We ran PBEsol on zinc (Zn) (P-3m1) and found that its magnetic moment per atom is 0.00 Bohr magnetons per atom. We ran G0W0 from r2SCAN on NbReO6 (C2) (start: r²SCAN) and found that its minimum over k of E_c(k) − E_v(k) in r2SCAN-based G0W0 is 2.88 eV and its energy of the minimum direct gap above E_g in r²SCAN-based G₀W₀ is 0.02 eV. When CaTaB4 (P6/mmm) is calculated with PBE, the ΔH_f is -0.55 eV per atom. When Mo7WN12 (1 0 0) (Cm) is calculated with r2SCAN, the γ_surf is 2.69 J/m^2.